Calculated properties

- Fr$_2$RhF$_5$ in P4/mmm, -3% biaxial strain in the (001) plane: r2SCAN+D3(BJ) maximum local spin moment 0.000 μB, strain energy 5.730 meV per atom, ⟨σ$_∥$⟩ (tension positive) -1.394 GPa